Calculated properties

compound  system  functional  remark  result
Zn on Si's site near the interface of amorphous SiO2 on amorphous InGaZnO4  2.3 Å into the amorphous SiO2 from interface 1, at a site bonded to 4 O  TASK  one site in one model; includes a wider rearrangement of the stack; involves a charge at which the stack's own anions bond to each other; not converged with the cell's size; the same calculation in HSE06 missed its lab check  +2/+1 trap level above the valence band edge of amorphous InGaZnO₄ 0.28 eV; +1/0 trap level above the valence band edge of amorphous InGaZnO₄ 0.64 eV; 0/-1 trap level above the valence band edge of amorphous InGaZnO₄ 1.34 eV
F at the bcc W Σ17 (530)[001] symmetric tilt grain boundary  minimum-energy interstitial configuration, one solute per 0.88 nm²  r²SCAN  this method missed its lab check  E_seg relative to a substitutional site in bulk W (negative if bound) -3.06 eV
H/Si(100)-(2×1) at 1 ML coverage (one H on each dimerized Si)  band of the bend of CH bonded to two C (the 3rd highest in wavenumber of 9 such; 2 modes per cell) at the reacting site after the step Si-H* + SiPh(OMe)3 → Si-SiPh(OMe)2* + MeOH, supercell cross-section 1.2 nm²  r²SCAN+rVV10  not checked against measurements; the product may have lower forms  infrared band strength per cell for out-of-plane polarisation 0.2 km/mol
rutile-phase GeO₂ (space group P42/mnm) with 4.17% of the Ge atoms replaced by Nb (1.5×10²¹ cm⁻³)  neutral dopants on a regular lattice, r2SCAN cell of the dopant-free crystal, SOC off  TASK on r²SCAN geometries  not checked against measurements  Nb contribution to the conduction band minimum 0.4 %; Ec(minority spin) − Ec(majority spin) 0.016 eV